First-principles data

Q: What does rev-vdW-DF2 with HSE06 band edges give for a Ta interstitial in hexagonal lanthana (atoms exchanged with reservoirs of the pure elements) (remark: a lower state may be missing; an unsure finite-size correction; not checked against measurements)?
A: The formation energy with the Fermi level at midgap is 1.59 eV and the preferred defect charge q with the electron chemical potential at mid-gap is 5 e.

Task: estimate the RPBE ΔSCF on r2SCAN+rVV10 geometries result for a surface Si atom (bonded to Co, and to F and N of the adsorbate; 0.6 Å above the adsorbate-free surface's top heavy atom) beside reacted NF3 (split into N (on Co and Si) and 3 × F (on Si)) on bare CoSi2(111), ending in a Si-Co-Si trilayer (coverage 0.91 per nm²) (remark: its lab check passed, but had no case like this; other products may be lower).
Answer: Si 2p3/2 binding energy (referenced to the Fermi level, calibrated to one measured line) 100.39 eV and Si 2p3/2 relative binding energy (substrate line set to zero) 0.90 eV